crystal; symmetry; system; functional; remark; result
zinc blende Al0.67Sc0.33N with B on 16.7% of the cation sites; -; stress-free, one quasi-random Al24Sc16B8N48 cell; HSE06 on r²SCAN+rVV10 geometries; not checked against measurements; "E_VBM − E_VBM(wurtzite), aligned at the anions 0.33 eV; CBO with respect to the wurtzite phase (anion-aligned, positive if higher than in wurtzite) -0.31 eV"
wurtzite gallium(III) nitride; P6₃mc, hexagonal; Ge substitutional on Ga next to the N self-interstitial, charge 0, atom: Ge with 4 N at 1.76 to 1.90 Å, part of the defect; r²SCAN; -; net Bader charge on Ge in the ground state 2.03 e
LaNi; Cmcm, orthorhombic; r²SCAN geometry, a < c < b setting; r²SCAN + SOC + Boltzmann transport with a constant relaxation time; "the same calculation in r2SCAN missed its lab check on Hall coefficients for a constant mean free path; so anisotropic that a polycrystal's value can lie far from the mean"; "ordinary Hall coefficient R_0 at 295 K in a weak field parallel to a (negative for electron-like carriers) -1.77 ×10⁻¹⁰ m³/C; ordinary Hall coefficient R_0 at 295 K in a weak field parallel to b (negative for electron-like carriers) -0.218 ×10⁻¹⁰ m³/C; weak-field ordinary Hall constant at 295 K for a c-axis field (positive if hole-like) -1.06 ×10⁻¹⁰ m³/C; ordinary Hall coefficient R_0 in the weak-field limit at 295 K, averaged over directions (negative for electron-like carriers) -1.02 ×10⁻¹⁰ m³/C"
amorphous SiO₂ with a surface Si-CH₃ density of 4.1 nm⁻²; -; "surface Si atom (bonded to 3 O, and to F of the adsorbate; 1.2 Å below the adsorbate-free surface's top heavy atom) beside reacted hexafluorobutadiene (split into C5H3F5 (with CH3 from the slab, with no bond to the surface) and F (on Si)), at a coverage of 0.69/nm²"; r²SCAN ΔSCF on r²SCAN+rVV10 geometries; "its lab check passed, but had no case like this; one small patch, and a learned potential made the glass; other products may be lower"; "BE(Si 2p3/2) relative to E_vac of the surface prior to adsorption (single-line experimental calibration) 108.71 eV; Si 2p3/2 BE shift from the substrate signal 0.62 eV; Si 2p3/2 initial-state shift vs. the substrate line 0.30 eV; ΔBE_final(Si 2p3/2) vs. substrate peak 0.32 eV"
hydrogen-passivated Si₀.₅Ge₀.₅(100)-2×1 surface (one H on each dimer atom); -; "surface Si atom (bonded to H, Si and Ge, and to C of the adsorbate; level with the adsorbate-free surface's top heavy atom) beside reacted CF2 (inserted into a surface Ge-Si bond), at a coverage of 0.82/nm²"; r²SCAN+rVV10; "one random arrangement of the alloy; other products may be lower"; "d(Si–H) 1.49 angstrom; d(Si–Si) 2.35 angstrom; d(Si–Ge) 2.39 angstrom; bond length between surface Si and adsorbate C 1.94 angstrom"
the gas-phase dissociative electron attachment e⁻ + MoO(OMe)2 → Mo(OMe)2 + O⁻; -; -; r²SCAN-D4//ωB97X-D3(BJ); "not checked against measurements; a ground state's spin is unsure"; thermochemical onset at 0 K 5.65 eV
Ge (Fd-3m) substitutionally doped with 1.4×10²¹ cm⁻³ As (3.12 at.%); -; periodic charge-neutral doping, pristine r2SCAN lattice constants, SOC not included, using the L-valley conduction band edge; r²SCAN; the same calculation in HSE06 missed its lab check; "band-filling shift of the absorption edge for as many electrons in the rigid bands of the dopant-free host 0.639 eV; rigid-band electron optical effective mass of the undoped host at equal carrier density 0.202 m0; unscreened plasma energy of the undoped host in the rigid-band approximation at the same electron concentration 3.05 eV"
C; Fd-3m; La on C's site, charge -1, no free-carrier scattering; HSE06 (partly with r²SCAN force constants) + T-matrix and Boltzmann transport; "the same calculation in r2SCAN missed its lab check on dopants that give free carriers; from a small supercell, whose images affect the defect strongly"; "lattice heat conductivity for 1 × 10¹⁷ defects per cubic centimetre at 300 K 2590 W m⁻¹ K⁻¹; lattice thermal conductivity (LTC) with 1 × 10^18 defects/cm^3 at T = 300 K 2400 W m⁻¹ K⁻¹; lattice heat conductivity for 1 × 10¹⁹ defects per cubic centimeter at 300 K 1490 W m⁻¹ K⁻¹; lattice contribution to the thermal conductivity at 300 K with 1 × 10²⁰ defects per cm³ 414 W m⁻¹ K⁻¹"
alpha-Al2O3; R-3c; C on Al's site next to a vacancy of Al, charge -1, spin 1/2, about C1 symmetry, nucleus: Al with 6 O at 1.89 to 1.95 Å, part of the defect, 5.84 Å from the atom with the most spin; r²SCAN on HSE06 geometries; -; "quadrupole coupling constant C_Q(²⁷Al) 3.69 MHz; atomic spin population (Voronoi partitioning) 0.000 electrons"
Pd2B; Pnnm; -; RPBE + Boltzmann transport; the same calculation in r2SCAN missed its lab check; "a-axis phonon-limited resistivity at 673 K 25.5 μΩ cm; ρ_ph along the b axis at 673 K 19.1 μΩ cm; electron-phonon resistivity at 673 K along [001] 55.5 μΩ cm; direction-averaged phonon-limited resistivity at 673 K 27.4 μΩ cm"
adsorbed CH₃OH on Rh(111) with preadsorbed Cl at 6.0 atoms/nm²; -; 1.01 nm² surface supercell; rev-vdW-DF2; -; "net charge of the adsorbed species by Bader analysis 0.09 e; ΔWF on adsorption -0.48 eV; wavenumber of the stiffest harmonic adsorbate mode 3471 1/cm"
reaction SiH(SiH₃)₂-SiH₃ + OH⁻ (Si-Si cleavage, aqueous, Si cluster model); -; with 3 extra explicit water molecules and 1 M etchant, via an associative route; LC-ωPBE-D3(BJ)/SMD//B3LYP-D4; this method missed its lab check; "free energy of the pre-reaction complex with respect to the isolated reactants at 25 °C 34.8 kJ/mol; G_rel of the 1st TS (forming Si–O bond, 25 °C, zero at separated reactants) 60.2 kJ/mol; ΔG of the first intermediate (adduct) vs. separated reactants at 25 °C 49.4 kJ/mol; ΔG(TS2, Si–Si cleavage) vs. separated reactants at 25 °C 84.9 kJ/mol; ΔG of the second intermediate vs. separated reactants (bond broken, new group bound to the center, 25 °C) 66.5 kJ/mol; TS3 free energy referenced to the free reactants (H transfer, 25 °C) 65.7 kJ/mol"
As₂Se₃ (arsenic(III) selenide); C2/m, monoclinic; W substitutional on As, 4i lattice site bonded to 6 Se, mean bond length 2.68 Å, formation energies referenced to the elements in their standard phases; r²SCAN+rVV10 with HSE06 band edges; not checked against measurements; "formation energy with the Fermi level at midgap 0.10 eV; most stable charge state with the Fermi level at midgap 1 e"
a regular C-C bond near the interface of SiO2 on the polar faces of 4H-SiC (model 4); -; 1.1 Å into the 4H-SiC from interface 1, the Si face, (0001), of 4H-SiC against SiO2, total charge 0, reaction: C-C + NH3 → C-NH2 + H-C; HISS; "one path at one site in one model; not checked against measurements"; "ΔE‡ (forward) 3.41 eV; back-reaction barrier, E_b,rev 2.30 eV; reaction energy, ΔE 1.11 eV"
CCO* → C2* + O* on Ru(0001) precovered with 13.8 O/nm²; -; 1.02 nm² surface supercell; optB88-vdW//rev-vdW-DF2; not checked against measurements; ΔE_rxn (species adsorbed separately) 3.71 eV
layered hexagonal Al₀.₇₅Sc₀.₂₅N doped with 16.7 cat% Y, held flat; -; σ = 0, single SQS configuration, Al₂₈Sc₁₂Y₈N₄₈; HSE06 on r²SCAN+rVV10 geometries; not checked against measurements; E − E_wz 112.4 meV per formula unit